a-HfO2 with an OH site density of 6.7 sites/nm², reaction O-H* + Hf(NMe2)4 → O-Hf(NMe2)3* + HNMe2 (Hf(NMe2)4 = tetrakis(dimethylamido)hafnium) at a full inhibitor layer of butylamine (bound by BuNH2 + OH* → C4H10N* + H2O; 4.2 per nm²), 1.19 nm² cell
functional: optB88-vdW//r2SCAN+rVV10
remark: not checked against measurements; a surface atom is drawn up, over an unknown barrier; an unconfirmed saddle; one patch of a glass that a learned potential made
ΔE_TS (vs. separated reactants): 1.38 eV
activation energy from the adsorbed state: 2.40 eV
ΔE_TS, inhibited minus uninhibited surface, each at its best site: 3.39 eV

polar orthorhombic (Pca21) Hf0.5Zr0.5O2 with Te on 3.12% of the cation sites, stress-free, one quasi-random Zr16Hf15TeO64 cell, uniform polarization reversal with oxygen crossing the cation planes, through Pbcm
functional: DFT (PBEsol)
remark: not checked against measurements
energy barrier to polarisation reversal, ΔE_b: 155.8 meV per formula unit
energy difference between the reversed and initial states at fixed dopant positions: 0.4 meV per formula unit
half of the polarisation reversal 2P_s along the c-axis: 68.5 μC/cm²

gas-phase reaction Co(EtCp)2 + HF → Co(EtCp)F + EtCpH
functional: ωB97M(2)//PBE0-D3(BJ)
remark: not checked against measurements; far from the other functionals; a ground state's spin is unsure
ΔH_rxn at 298 K: 201.2 kJ/mol

gas-phase dissociative ionization e⁻ + Mo(CO)3(CNMe) → Mo(CO)2(CNMe)⁺ + CO + 2 e⁻, CNMe: methyl isocyanide
functional: B2GP-PLYP-D3(BJ)//ωB97X-D3(BJ)
remark: not checked against measurements; a ground state's spin is unsure
thermodynamic energy threshold E_thr at 0 K: 9.00 eV

bare TiN(100), reaction HexSH → SH* + C6H13* (HexSH = hexanethiol), 1.16 nm² cell
functional: r2SCAN+rVV10
remark: not checked against measurements
reaction energy with the products still adsorbed, referenced to the separated reactants: -2.04 eV

reaction Sc(Me-amd)3(g) + 3/2 [AlI3]2(g) + 3 H2(g) → Al3Sc(s) + 3 CH3CHNCH3(g) + 3 HCN(g) + 9 HI(g), Me-amd: N,N'-dimethylacetamidinate
functional: ωB97M(2) with measured sublimation enthalpies and rev-vdW-DF2's formation energy of the solid
remark: the same calculation in ωB97M-V missed its lab check
heat of reaction at 298 K (ΔH): 17.24 eV

α-Al2O3 (space group R-3c), C substituting for O (C_{O}), in its lowest form at each charge
functional: DFT (r2SCAN)
remark: not checked against measurements
(-/2-) double acceptor level above the valence band: 4.74 eV
pressure coefficient of the (-1/-2) charge transition level with respect to the valence band edge: 32 meV/GPa
pressure coefficient of the energy separation from the (-1/-2) level up to the CBM: 17 meV/GPa

amorphous In-Ga-Zn-O (In:Ga:Zn = 2:1:1), O atom (neighbours In at 2.15 Å (which has 6 O), In at 2.19 Å (6 O), In at 2.25 Å (6 O), In at 2.27 Å (6 O)), defect-free, quenched sample 3
functional: LAK ΔSCF on r2SCAN geometries
remark: not checked against measurements; a learned potential made the glass
ΔE_B(O 1s) with respect to the pristine-film O average: -0.30 eV